Computed values

At the r2SCAN+rVV10 level, the (010) surface of Cd2HgSTe2 (Imm2) (4.5 Å film) shows a valence band maximum below the vacuum level of 5.53 eV.
At the DFT-LDA level, the (100) surface of Si5C3Ge2 (C2) (15.3 Å film) shows a CBM depth below vacuum of 4.41 eV.
At the GGA-PBEsol level, Si3C (R3m, No. 160) shows a DOS within ~0.4 eV of E_F of 0.229 states/eV per atom.
According to rigid-ion Morse (force field), Sc4ZrTi2O12 (R-3, No. 148) has a V/N of 11.4 Å³/atom.
According to MACE-MPA-0 (machine-learned potential), Pb2TeS (P4/mmm, No. 123) has a modulus of rigidity (Hill average) of 20.94 GPa, a polycrystalline Young's modulus (Hill) of 53.69 GPa, an energy of mixing ΔE_mix (reference states: PbS and PbTe, both in space group Fm-3m) of 79.63 meV atom⁻¹, a VRH Poisson's ratio of 0.282, a polycrystalline P-wave velocity of 3.032 km/s and a transverse elastic wave velocity in the polycrystal of 1.671 km/s.
At the GGA-PBEsol level, a substitutional Cr impurity at the Nb site (site 2 of 2) in HfNb3C4 (R-3m, No. 166) (sublattice concentration 1/12) shows a lattice parameter a of 3.157 angstrom, a cell length c of 30.98 angstrom, a mean dopant-site bond length (CN = 6) of 2.178 angstrom and a ΔV_atom/V_atom of -1.157 %.
At the HSE03 level, the (010) Al2InGa3Sb6 surface (Cm, No. 8) (6.6-Å-thick slab) shows a computed bandgap energy of 0.41 eV.
According to GGA-PBEsol, In2AlPAs2 (Imm2) has a minimum optical phonon frequency ω_min at the Γ point (imaginary modes negative) of 50.57 cm⁻¹.
At the r2SCAN meta-GGA level, Ge substituting for Al (site 1 of 3) in Al3B5N8 (Cm) (1 in 6) shows a lattice parameter a of 18.46 angstrom, a b lattice parameter of 2.754 angstrom, a cell length c of 4.797 angstrom, a mean dopant-site bond length (CN = 4) of 1.884 angstrom and a ΔV_atom/V_atom of 0.615 %.
At the r2SCAN+D3(BJ) level, a neutral Se vacancy defect (site 2 of 7) in W3MoSSe7 (P3m1, No. 156) (calculated in a cell of 36 atoms) shows an average nearest-neighbor outward relaxation at the defect site of -0.088 angstrom and a displacement d_max of the most displaced host atom of 0.097 angstrom.
At the GGA-PBE level, a substitutional Bi impurity at the Se site (site 1 of 2) in SnPtS2Se2 (P3m1, No. 156) (sublattice concentration 1/8) shows a computed energy gap between occupied and unoccupied states of 0.000 eV.
According to GGA-PBEsol, MgYRu (Cmcm) has a computed bandgap energy of 0.00 eV.